DFT results

- Co(CO)₂* dissociation into Co(CO)* and CO* on the Al/Co-terminated CoAl(110) surface: harmonic transition-state theory on r2SCAN+rVV10//rev-vdW-DF2 (remark: the same calculation in rev-vdW-DF2 missed its lab check on barriers; the energy of spin polarization is rev-vdW-DF2's; the slab's lower magnetic state isn't used) log10 of the forward rate constant in s⁻¹ (200 °C) 7.9, log10 of the forward rate constant in s⁻¹ (300 °C) 8.8, log10 of the forward rate constant in s⁻¹ (400 °C) 9.4, log10 of the backward rate constant in s⁻¹ (300 °C, per site at unit coverages) 9.3
- InGaZnO4 (P2/m), N on O's site, Ga and Zn ordered in rows, charge -1, on the O site with 2 Ga at 1.90 Å and 2 Zn at 1.99 to 2.34 Å: r2SCAN (remark: such values missed their lab check) initial-state O 1s binding-energy shift from the perfect crystal (mean over 2 atoms 2.8 Å from the defect's centre) -0.90 eV, initial-state O 1s binding-energy shift from the perfect crystal (one atom 2.9 Å from the defect's centre) -0.73 eV, initial-state O 1s binding-energy shift from the perfect crystal (mean over 2 atoms 3.0 Å from the defect's centre) -0.34 eV, initial-state O 1s binding-energy shift from the perfect crystal (one atom 3.1 Å from the defect's centre) -0.35 eV, initial-state O 1s binding-energy shift from the perfect crystal (mean over 2 atoms 3.2 Å from the defect's centre) -0.36 eV, initial-state O 1s binding-energy shift from the perfect crystal (mean over 2 atoms 3.3 Å from the defect's centre) -0.35 eV
- ordered Ga₀.₁₂₅Al₀.₈₇₅N (Cm), Ni substitutional on Ga, ordered alloy: r2SCAN with HSE06 band edges (remark: this method missed its lab check) lowest stable charge -2 e
- gas-phase EI fragmentation pathway CrH₂ + e⁻ → CrH + H⁺ + 2e⁻: r2SCAN-D4//ωB97X-D3(BJ) (remark: not checked against measurements) thermochemical threshold energy at 0 K 15.67 eV